DFT results

Compound & Space group & lab value & Theory & Remark & Result \\
\hline
Sc4OSe3 & Cmmm, orthorhombic & - & PBEsol & - & G_VRH 57.88 GPa; E_VRH 145.8 GPa; Poisson's ratio (Hill) 0.259; polycrystalline P-wave velocity 5.889 km s⁻¹; transverse wave speed c_T in a polycrystalline solid 3.357 km s⁻¹; Debye temperature from elastic wave velocities 427.9 K \\
HfTeH2 & R3m, rhombohedral & - & PET-OMAD-S (machine-learned potential) & - & G_VRH 78.54 GPa; E_VRH 183.8 GPa; second-order elastic constant C11 210.6 GPa; second-order elastic constant C12 23.86 GPa; second-order elastic constant C13 34.72 GPa; second-order elastic constant C33 228.7 GPa \\
TaLiN2 & I-42d, tetragonal & - & PBEsol & - & G_VRH 43.11 GPa; E_VRH 109.5 GPa; second-order elastic constant C11 109.4 GPa; second-order elastic constant C12 43.54 GPa; second-order elastic constant C13 71.62 GPa \\
Ga3AlP2AsSb & Pmm2, orthorhombic & - & HISS & - & G_VRH 51.84 GPa; E_VRH 128.2 GPa; highest Γ-point phonon frequency of the simulation cell 419.4 cm⁻¹; energy relative to the composition-weighted average of Ga4P2AsSb and Al4P2AsSb in their Pmm2 forms -7.166 meV/atom; Poisson's ratio (Hill) 0.236; empirically predicted hardness H_V 7.828 GPa \\
BaSr3Zn4In4 & Pm & - & PET-OMAD-S (machine-learned potential) & - & G_VRH 21.81 GPa; E_VRH 54.66 GPa; highest Γ-point phonon frequency of the simulation cell 154.6 cm⁻¹; energy relative to the composition-weighted average of BaZnIn and SrZnIn in their C2/m forms 5.667 meV/atom; Poisson's ratio (Hill) 0.253; polycrystalline P-wave velocity 3.341 km s⁻¹ \\
hexagonal La2O3 & P-3m1, trigonal & - & r²SCAN & - & G_VRH 42.02 GPa; E_VRH 113.1 GPa; second-order elastic constant C11 212.1 GPa; second-order elastic constant C12 128.4 GPa; second-order elastic constant C13 85.20 GPa \\
Ga3In2PAs4 & R3m, rhombohedral & - & PBEsol & - & G_VRH 35.45 GPa; E_VRH 89.88 GPa; second-order elastic constant C11 116.5 GPa; second-order elastic constant C12 40.67 GPa; second-order elastic constant C13 34.06 GPa; second-order elastic constant C33 129.8 GPa \\
CdGeP2 chalcopyrite & - & - & r²SCAN & - & G_VRH 39.22 GPa; E_VRH 100.1 GPa; second-order elastic constant C11 113.4 GPa; second-order elastic constant C12 53.97 GPa; second-order elastic constant C13 58.59 GPa; second-order elastic constant C33 100.6 GPa \\
Ba2Mn2Ni2SbAs3 & C2 & - & SevenNet-l3i5 (machine-learned potential) & - & G_VRH 16.00 GPa; E_VRH 43.10 GPa; highest Γ-point phonon frequency of the simulation cell 221.1 cm⁻¹; Poisson's ratio (Hill) 0.347; polycrystalline P-wave velocity 3.269 km s⁻¹; transverse wave speed c_T in a polycrystalline solid 1.583 km s⁻¹ \\
TiRb2Br4Cl2 & I4/mmm, tetragonal & - & PET-OMAD-S (machine-learned potential) & - & G_VRH 6.97 GPa; E_VRH 17.66 GPa; highest Γ-point phonon frequency of the simulation cell 338.9 cm⁻¹; energy relative to the composition-weighted average of Rb2TiBr6 and Rb2TiCl6 in their Fm-3m forms 1.468 meV/atom; Poisson's ratio (Hill) 0.268; polycrystalline P-wave velocity 2.420 km s⁻¹ \\
ZnHg2BeS4 & P3m1, trigonal & - & PET-OMAD-S (machine-learned potential) & - & G_VRH 23.56 GPa; E_VRH 63.20 GPa; second-order elastic constant C11 85.09 GPa; second-order elastic constant C12 47.60 GPa; second-order elastic constant C13 49.58 GPa; second-order elastic constant C33 153.4 GPa \\
TaKO3 & R-3, rhombohedral & TaKO3 (Pm-3m): shear modulus 124 GPa, Young's modulus 316 GPa, Poisson's ratio 0.27 & PBEsol & - & G_VRH 34.95 GPa; E_VRH 91.55 GPa; energy per atom referenced to the Pm-3m structure 46.57 meV/atom; Poisson's ratio (Hill) 0.309; polycrystalline P-wave velocity 4.642 km s⁻¹ \\
AlCuBeSe3 & Cm, monoclinic & - & PET-OMAD-S (machine-learned potential) & - & G_VRH 32.58 GPa; E_VRH 84.75 GPa; Poisson's ratio (Hill) 0.301; polycrystalline P-wave velocity 4.923 km s⁻¹; transverse wave speed c_T in a polycrystalline solid 2.628 km s⁻¹; Debye temperature from elastic wave velocities 323.4 K \\
Mn2HgCd3Te6 & P3m1, trigonal & - & SevenNet-0+D3(BJ) (machine-learned potential) & not the ground state & G_VRH 6.26 GPa; E_VRH 17.80 GPa; second-order elastic constant C11 46.29 GPa; second-order elastic constant C12 33.88 GPa; second-order elastic constant C13 32.59 GPa; second-order elastic constant C33 55.01 GPa \\
GdCuO2 & P63/mmc & - & MACE-MPA-0 (machine-learned potential) & - & G_VRH 35.42 GPa; E_VRH 96.72 GPa; second-order elastic constant C11 177.5 GPa; second-order elastic constant C12 67.01 GPa; second-order elastic constant C13 92.61 GPa; second-order elastic constant C33 241.6 GPa \\
Cu2Nb & I4/mmm, tetragonal & - & PET-OMat-S (machine-learned potential) & - & G_VRH 56.76 GPa; E_VRH 151.2 GPa; second-order elastic constant C11 241.3 GPa; second-order elastic constant C12 114.9 GPa; second-order elastic constant C13 118.8 GPa; second-order elastic constant C33 178.3 GPa \\
AlNiRuTi & P4mm, tetragonal & - & MACE-MPA-0 (machine-learned potential) & - & G_VRH 83.50 GPa; E_VRH 217.4 GPa; second-order elastic constant C11 293.1 GPa; second-order elastic constant C12 135.5 GPa; second-order elastic constant C13 125.2 GPa; second-order elastic constant C33 288.2 GPa \\
K2AuBr4 & P4/mmm & - & HSE06 & - & G_VRH 5.74 GPa; E_VRH 14.65 GPa; second-order elastic constant C11 22.62 GPa; second-order elastic constant C12 6.96 GPa; second-order elastic constant C13 4.95 GPa; second-order elastic constant C33 19.56 GPa \\
GaCdSbTe & R3m, rhombohedral & - & PBEsol & - & G_VRH 21.33 GPa; E_VRH 55.31 GPa; second-order elastic constant C11 75.54 GPa; second-order elastic constant C12 29.26 GPa; second-order elastic constant C13 27.24 GPa; second-order elastic constant C33 90.12 GPa \\
Ag5Sn & R32 & - & PET-MAD-S 1.6 (machine-learned potential) & - & G_VRH 24.65 GPa; E_VRH 67.39 GPa; second-order elastic constant C11 117.1 GPa; second-order elastic constant C12 77.78 GPa; second-order elastic constant C13 59.21 GPa; second-order elastic constant C33 134.9 GPa \\
Y2GaAlC & P4/mmm & - & PET-OMat-S (machine-learned potential) & - & G_VRH 66.56 GPa; E_VRH 159.3 GPa; second-order elastic constant C11 184.6 GPa; second-order elastic constant C12 26.41 GPa; second-order elastic constant C13 39.83 GPa; second-order elastic constant C33 210.1 GPa \\
tetragonal ZrOS & P4/nmm & - & PBEsol & - & G_VRH 96.61 GPa; E_VRH 246.5 GPa; second-order elastic constant C11 294.2 GPa; second-order elastic constant C12 137.3 GPa; second-order elastic constant C13 117.8 GPa \\
Y4AsN3 & Pm-3m, cubic & - & vdW-DF2 & - & G_VRH 84.42 GPa; E_VRH 202.0 GPa; highest Γ-point phonon frequency of the simulation cell 333.7 cm⁻¹; Poisson's ratio (Hill) 0.197; polycrystalline P-wave velocity 6.484 km s⁻¹; transverse wave speed c_T in a polycrystalline solid 3.985 km s⁻¹ \\
LaK2RbBr6 & R3, rhombohedral & - & MACE-MPA-0+D3(BJ) (machine-learned potential) & - & G_VRH 3.40 GPa; E_VRH 9.35 GPa; second-order elastic constant C11 19.00 GPa; second-order elastic constant C12 12.44 GPa; second-order elastic constant C13 9.18 GPa; second-order elastic constant C33 14.67 GPa \\